Calculated properties

Sc2RuNi [Fm-3m, #225] was studied in DFT (LDA), where its lowest optical phonon frequency at Γ (imaginary shown as negative) equals 164.6 cm^-1.
Within DFT-PBEsol, GaAl2N3 [P4/nmm, #129] (+1.2% (110) biaxial strain) is found to have a lowest optical phonon frequency at Γ (imaginary shown as negative) of 138.8 cm^-1, a mean phonon thermal conductivity κ_ph at a temperature of 300 K of 15.99 W/m·K, a phonon thermal conductivity κ_ph in the plane normal to c at 300 K of 18.26 W/m·K, a lattice thermal conductivity parallel to c (300 K) of 11.44 W/m·K and an average lattice thermal conductivity of the isotopically pure crystal at 300 K of 16.05 W/m·K.
TaRhPdAg [Pmmm, #47] was studied in DFT-r2SCAN, where its lowest optical phonon frequency at Γ (imaginary shown as negative) equals 85.63 cm^-1.
BeZnPbTe3 [Cc, #9] was studied in SevenNet-l3i5 (machine-learned potential), where its lowest optical phonon frequency at Γ (imaginary shown as negative) equals 24.26 cm^-1.
NbCo2Cu [Fm-3m, #225] (-1.5% (001) biaxial strain) was studied in PET-OMAD-S (machine-learned potential), where its lowest optical phonon frequency at Γ (imaginary shown as negative) equals 190.0 cm^-1.
GaN (+2% (10-10) biaxial strain) was studied in DFT-PBEsol, where its lowest optical phonon frequency at Γ (imaginary shown as negative) equals 135.7 cm^-1, its mean clamped-ion dielectric constant equals 6.099 and its isotropically averaged refractive index n(λ → ∞) equals 2.470. When unstrained GaN (hexagonal, P63mc) is measured, the electronic permittivity is 5.35 (298 K) and the refractive index is 2.4.
Within DFT-PBEsol, In3GaAs3Sb [Pm, #6] (uniaxial [001] strain of -0.75%) is found to have a lowest optical phonon frequency at Γ (imaginary shown as negative) of 30.90 cm^-1.
Within DFT-r2SCAN, Fr2RhF5 [P4/mmm, #123] (-1% (001) biaxial strain) is found to have a lowest optical phonon frequency at Γ (imaginary shown as negative) of 43.72 cm^-1.